## BiCsO2 [P21/c]
r2SCAN+rVV10 results
bulk modulus: 35 GPa

## VMo3Si8 [P4/mmm]
DFT (r2SCAN) results
bulk modulus: 208 GPa

## FeWB [Pnma]
DFT (PBE) results
bulk modulus: 312 GPa

## europium pyrosilicate (Eu2Si2O7) [C2/m]
DFT (r2SCAN) results
bulk modulus: 134 GPa

## AuLaS2 [P21/c]
DFT (r2SCAN) results
bulk modulus: 44 GPa

## Nd4As3H3 [I-43d]
r2SCAN+rVV10 results
bulk modulus: 75 GPa

## PtLaB [P213]
DFT (r2SCAN) results
bulk modulus: 132 GPa

## CrCsTe2 [R-3m]
r2SCAN+rVV10 results
bulk modulus: 37 GPa

## BeMoO4 [P3121]
r2SCAN+U results
bulk modulus: 16 GPa

## Ba3Ti3O12B2 [P31m]
DFT (r2SCAN) results
bulk modulus: 120 GPa

## Ni3CdS4 [Pm-3n]
DFT (r2SCAN) results
bulk modulus: 113 GPa

## EuLiSb [P63/mmc]
r2SCAN+rVV10 results
bulk modulus: 38 GPa

## O3-lithium chromite
r2SCAN+U results
bulk modulus: 138 GPa
lab value: bulk modulus = 161 GPa

## Ir2B3 [R-3m]
DFT (r2SCAN) results
bulk modulus: 300 GPa

## Mn11SiO24 [P2]
r2SCAN+U results
bulk modulus: 236 GPa

## RhGdH2 [P4/mmm]
DFT (r2SCAN) results
bulk modulus: 121 GPa